First-principles data

When a (110)-oriented surface of Cs10Rb2TiPb5Sn3S4 in P2_1/m, no. 11 is calculated with r2SCAN+rVV10, the ionization potential (IP) is 2.35 eV.
We ran r2SCAN+U on a (01-12)-oriented surface of corundum-type Cr2O3 and found that its ionization potential (IP) is 5.43 eV.
When a (0001)-oriented surface of Mo2O3 in R-3c, no. 167 is calculated with r2SCAN+U, the ionization potential (IP) is 4.66 eV.
When a (110)-oriented surface of Na4PbO4 in Cmcm, no. 63 is calculated with DFT-r2SCAN, the ionization potential (IP) is 4.18 eV.
We ran DFT-r2SCAN on a (103)-oriented surface of BaAu2S2 in I4_1/amd, no. 141 and found that its ionization potential (IP) is 4.84 eV.
When a (10-10)-oriented surface of BaMgO2 in P3_121, no. 152 is calculated with DFT-r2SCAN, the ionization potential (IP) is 3.29 eV.
When a (111)-oriented surface of full-Heusler Sr2AuBi is calculated with r2SCAN+rVV10, the ionization potential (IP) is 2.91 eV.
When a (211)-oriented surface of PtSO4 in Im-3m, no. 229 is calculated with DFT-r2SCAN, the ionization potential (IP) is 6.08 eV.
When a (101)-oriented surface of KTlBiF6 in Pmmm, no. 47 is calculated with DFT-r2SCAN, the ionization potential (IP) is 6.78 eV.
We ran DFT-r2SCAN on the (101) surface of Cs3SI in Pnma and found that its ionization potential (IP) is 2.77 eV.
We ran DFT-r2SCAN on the (100) surface of Tl2RaGeTe4 in P21/c and found that its ionization potential (IP) is 5.03 eV.
We ran r2SCAN+rVV10 on a (0001)-oriented surface of 2H-VS2 and found that its ionization potential (IP) is 6.21 eV.